DFT results

crystal; space group; system; theory; remark; result; experimental value
La2Cu3; Cmcm; -; r2SCAN; -; bulk modulus B 57 GPa; -
SnP2Se3S3; R3; -; HSE06+D3; -; net spin moment 0.00 μB per atom; -
(110) CaCuSn3 surface; Cmmm; -; r2SCAN; -; surface energy per unit area 0.62 J/m^2; -
K3InSb2; Ibam; -; r2SCAN+rVV10; -; "ρ 3.39 g/cm³; formation energy ΔEcp relative to the most competing phases -9 meV atom⁻¹; cohesive energy Ec 2.40 eV/atom"; -
Pd6AgHg5; P2/m; (001) surface; r2SCAN; on (001), with the saddle 0.08 eV below the gas; ΔE‡_diss from H2S(g) (r²SCAN) 0.00 eV; -
Li6Ag2Sn; R-3m; -; PBEsol; -; heat of formation -0.27 eV/atom; -
Ni47AuGe16; I4/mmm; -; r2SCAN; -; net spin moment 0.00 μB per atom; -
Lu3TaO7; C2221; O monovacancy (V_O); r2SCAN, against HSE06's band edges; -; "donor transition level below the conduction band minimum 1.37 eV; depth ΔE of the deepest defect level from the closer of Ec and Ev 1.37 eV"; -
(110) PbCuAsO4 surface; P-1; -; r2SCAN; -; surface energy per unit area 0.34 J/m^2; -
Sn24Ge7O37(CO3); P1; non-spin-polarized; r2SCANh; -; cell volume per atom 16.7 Å³ per atom; -
(103) BiZr2O2 surface; I4/mmm; -; r2SCAN; -; surface energy per unit area 0.94 J/m^2; -
Co11ZnGa24; I4/mmm; -; r2SCAN; -; cell volume per atom 14.9 Å³ per atom; -
Ce2CdSb4; P-4m2; -; r2SCAN+rVV10; -; heat of formation -0.85 eV/atom; -
hexagonal BN; -; -; r2SCAN+D4; -; heat of formation -1.40 eV/atom; formation enthalpy = -60.7 kcal/mol, or -1.32 eV/atom (hexagonal, 298 K, combustion calorimetry)
HgIn2S4; Fd-3m; -; G₀W₀@r2SCAN (with r2SCAN's spin-orbit coupling added); -; "smallest direct bandgap in single-shot GW (G₀W₀) with spin–orbit effects 1.81 eV; computed ΔEg (direct minus fundamental, SOC-corrected G0W0) 0.24 eV"; -
Ag2SnCl6; R-3; -; r2SCAN+rVV10; -; heat of formation -0.99 eV/atom; -
FeCo6; R-3m; -; r2SCAN; -; "ρ 8.76 g/cm³; formation energy ΔEcp relative to the most competing phases 10 meV atom⁻¹; cohesive energy Ec 4.77 eV/atom; DOS(EF) 0.90 per eV per atom"; -
Gd24Ga7BO48; Cm; (11-1) surface; r2SCAN; may be polar; surface energy per unit area 1.31 J/m^2; -
Pt3Si2; Cmcm; H interstitial (H_i); r2SCAN; -; "binding energy of an extra hydrogen atom to the host lattice -0.71 eV; effective volume of one added hydrogen atom 3.0 Å³; change in the cell's net magnetic moment due to a single hydrogen interstitial 0.00 Bohr magnetons"; -
TiS2; R3m; -; r2SCAN+rVV10; -; heat of formation -1.35 eV/atom; TiS2 (hexagonal, P-3m1): formation enthalpy = -407.1 kJ/mol (298 K)
Mg8Sc15InO32; R-3m; -; PBE0; -; computed energy band gap 6.63 eV; -
(010) Rb2LiAsO4 surface; Cmc21; -; r2SCAN; -; E_vac − E_VBM 4.42 eV; -
(011) MgSbF5 surface; P21/c; -; r2SCAN+rVV10; -; surface energy per unit area 0.52 J/m^2; -
(10-11) Th5Tc3 surface; P63/mcm; -; PBEsol; -; vacuum work function 3.08 eV; -